Computed values

TS geometry for migration of atomic hydrogen into the ScSi(010) surface terminated by Sc, axes c < a < b, the most weakly bound atom of an adsorbed layer of 10.3 H atoms/nm² (6 per cell), with the others left on the surface, between its most stable site up to 2.15 Å deep and that 2.15 to 4.3 Å deep | rev-vdW-DF2 | height h of H above the top atoms of the bare surface -2.41 Å | shortest d(H–Si) 1.68 Å | shortest d(H–Sc) 1.93 Å | r(H···H) to the closest other H in the layer 3.97 Å | partial charge on H from Bader analysis -0.72 e
Si-terminated IrSi(011) surface with one Si atom at 2.7 Å depth replaced by H, axis convention b < a < c | rev-vdW-DF2 | height h of H above the top atoms of the bare surface -2.47 Å | off-site relaxation distance of hydrogen 0.53 Å | shortest d(H–Ir) 1.77 Å | partial charge on H from Bader analysis -0.03 e | maximum displacement of the host atoms 0.92 Å